First-principles data

Compound & Space group & Case & Method & Remark & Result \\
\hline
In-Ga-Zn oxide (amorphous, 5:1:3 metal atomic ratio) & - & Zn atom (neighbours O at 2.01, 2.03, 2.05, 2.08, 2.39 and 2.40 Å; nearest metal In at 3.11 Å; 3.78 Å from the defect) at an O vacancy (charge +2; the missing O was bonded to 2 In and 2 Zn; nearest metals Zn at 1.8 Å, Zn at 2.0 Å, In at 2.4 Å, In at 2.4 Å and Ga at 3.1 Å) & HSE06 ΔSCF on r²SCAN geometries & not checked against measurements; a learned potential made the glass; includes a lasting rearrangement of the glass; without the cell's charged background, about 0.2 eV higher per unit of positive charge & core-level Zn 2p binding-energy shift (relative to its element's mean in the defect-free film) -0.10 eV \\
a-Si$_2$N$_2$O with coverages of 1.7 nm⁻² for NH$_2$, 3.4 nm⁻² for OH and 3.4 nm⁻² for NH & - & etch step (*NH)(*O)SiF2 + HF(g) + HF(g) → (*NH)SiF3 + *OH + HF(g) (HF breaking the Si-O back bond, with a second HF as the proton's relay; once the site has reacted with 1 HF), at the Si initially bonded to F at 1.58 and 1.60 Å, O at 1.62 Å and N at 1.68 Å, breaking its 1.62 Å bond, 1.18 nm² cell & r²SCAN+rVV10 & this method missed its lab check on barriers; a higher saddle may lie on the way; its edge-sharing tetrahedra may be unusually reactive; one patch of a glass that a learned potential made; one site of one small amorphous model; the saddle covers only a later part of the step; the surface is metastable, as it has a lower form & transition-state energy (relative to the separated reactants) 0.19 eV \\
In-Ga-Zn oxide (amorphous, 1:1:2 metal atomic ratio) & - & O atom (neighbours Ga at 1.87 Å (which has 3 O), Zn at 1.90 Å (4 O), In at 2.06 Å (6 O); 2.95 Å from the defect) at an O vacancy with one H 2.1 Å away (charge -1; as H on metal; the missing O was bonded to 1 Ga and 3 Zn; the metals nearest to the vacant site are Ga at 1.5 Å, Zn at 1.7 Å, Zn at 1.8 Å, Zn at 2.0 Å and Zn at 3.3 Å) & DFT-r2SCAN & not checked against measurements; a learned potential made the glass; it may ionize in a larger cell; metals trap two of the electrons, and in HSE06 such forms are almost never as stable as charge +1; without the cell's charged background, about 0.2 eV higher per unit of positive charge; with the core hole its sign may differ & initial-state O 1s binding-energy shift (relative to its element's mean in the defect-free film) -0.71 eV; initial-state O 1s binding-energy shift (relative to the same atom without the defect) -0.32 eV \\
CH$_2$CCHCCH/ScSi(010) (Sc/Si-terminated, axis convention c < a < b) & - & - & detailed balance with unit sticking on optB88-vdW//rev-vdW-DF2 & the same calculation in rev-vdW-DF2 missed its lab check on binding energies & log10 of the desorption rate constant in s⁻¹ (200 °C) -18.8; log10 of the desorption rate constant in s⁻¹ (300 °C) -12.1; log10 of the desorption rate constant in s⁻¹ (400 °C) -7.5 \\
ZrC & Fm$\bar{3}$m & F trapped at a vacancy of C & r²SCAN+rVV10 on rescaled r²SCAN geometries & not checked against measurements & log10 of the vacancies per host atom needed to trap half of the F (100 °C) -57.7; log10 of the vacancies per host atom needed to trap half of the F (400 °C) -31.6; log10 of the vacancies per host atom needed to trap half of the F (800 °C) -19.4 \\
Ru(MeCp)2 adsorbed on Ru(0001) precovered with 1.3 (MeCp) per nm² & - & 1.59 nm² of surface per periodic cell & rev-vdW-DF2 & - & net Bader charge on the adsorbate -0.07 e; work function change on adsorption -0.67 eV; highest harmonic wavenumber of the adsorbate 3146 cm-1 \\
Ti at the interface of a Σ13 (510)[001] symmetric tilt bicrystal of fcc Al & - & substitutional at Al site, 0.82 solute atoms/nm² & DFT-r2SCAN & - & shortest Ti-Al distance 2.73 Å; expansion normal to the boundary, relative to the clean one -0.03 Å \\
polar orthorhombic (Pca21) Hf0.5Zr0.5O2 with Gd on 6.25% of the cation sites, Ge on 3.12% of the cation sites and compensating vacancies on 1.56% of the O sites & - & stress-free, one quasi-random Zr15Hf14Gd2GeO63 cell, single domain, axis 1 the long one and 3 along the polarization as counted from fluorite & DFT (LDA) & not checked against measurements & piezoelectric constant d31 -0.9 pm/V; piezoelectric constant d32 -1.9 pm/V; piezoelectric constant d15 0.7 pm/V; piezoelectric constant d24 10.2 pm/V \\
adsorbate-free Ta (110) facet & - & F atom (bonded to 3 Ta of the surface; one of 4 alike) of reacted hexafluorobutadiene (split into 4 × F (on Ta) and C4F2 (on Ta)), adsorbed at a surface density of 0.81 × 10¹⁴ per cm² & RPBE ΔSCF on r²SCAN+rVV10 geometries & its lab check passed, but had no case like this; other products may be lower & core-level F 1s binding energy (from the Fermi level, calibrated to one measured line) 685.27 eV \\
reaction Al(EtCp)(CH3)2* → Al(EtCp)(CH3)* + CH3* on Al-terminated Ni2Al3(10-11) & - & - & RPBE//rev-vdW-DF2 & the saddle has no imaginary mode on a rigid slab; the saddle is mainly another motion than the bond's breaking; further bonds break past the saddle & energy of the transition state relative to the gas-phase reactant -0.34 eV \\
initially clean buckled-dimer Si(100)-p(2×2) with 10.2 Cl atoms added per nm² & - & one impact of a neutral 15 eV Ar atom, normal incidence, impact parameter 1.55 Å to Cl (0.7 Å below the top) and 1.81 Å to another Cl (1.9 Å below the top), slab at 0 K, depths below the host's highest atom, negative above it & r²SCAN molecular dynamics & the total energy wasn't well conserved; one trajectory, not a mean & gain in potential energy (at 1.3 fs) -0.02 eV; gain in potential energy (at 8.9 fs) 0.04 eV; gain in potential energy (at 16.6 fs) 0.59 eV; gain in potential energy (at 24.6 fs) 2.61 eV; gain in potential energy (at 29.9 fs) 3.85 eV; gain in potential energy (at 33.6 fs) 3.86 eV \\
reaction H2* + Cl* → HCl* + H* on Si-terminated CoSi2(111) precovered with 9.9 Cl per nm² & - & 1.12 nm² of surface per periodic cell & rev-vdW-DF2 & this method missed its lab check on clean surfaces' barriers; the layer has a lower arrangement that the search missed; the barrier may be too high, as the path starts above the reactants' lowest state; may include a further rebuilding of the surface; it binds differently on the clean surface & energy of the transition state less that on the clean surface, both relative to the gas 1.82 eV \\